Calculated properties

When a (001) slab of VW₅Mo₆ (#71) (6.6 Å thin film) is calculated with hybrid DFT (HSE06), the near-Fermi-level density of states (DOS, window half-width ≈ 0.2 eV) is 0.681 states/eV per atom.
We ran DFT (r2SCAN) on C on the N site in TiTaN (#156) (1 out of 9) and found that its substitutional energy is 1.4 eV.
We ran HSE12s on a (001) slab of Ba₂AuO₄ (#139) (6.4 Å thin film) (remark: doubtful: it includes the strain energy of another functional's geometry) and found that its surface energy γ is 0.5 J/m^2.
We ran revTPSS on Al substituting for Ni in KNi2Sb2P2 (Immm) (12.5% Al) and found that its near-Fermi-level density of states (DOS, window half-width ≈ 0.4 eV) is 0.381 states/eV per atom.
When the (110) surface of NbPd2 (I4/mmm) (11.8 Å film) is calculated with HSEsol (remark: doubtful: it includes the strain energy of another functional's geometry), the surface energy γ is 2.1 J/m^2.
We ran DFT (PBEsol) on the (11-20) surface of CsLaTe2 (R3m) (4.7 Å film) and found that its computed bandgap energy is 2.3 eV.
We ran DFT (r2SCAN) on IrPd₃ (#139) and found that its near-Fermi-level density of states (DOS, window half-width ≈ 0.4 eV) is 1.379 states/eV per atom.
We ran r²SCAN+SOC on a (110) slab of WRu₂Ga (#123) (4.2 Å thin film) and found that its surface energy γ is 2.3 J/m^2.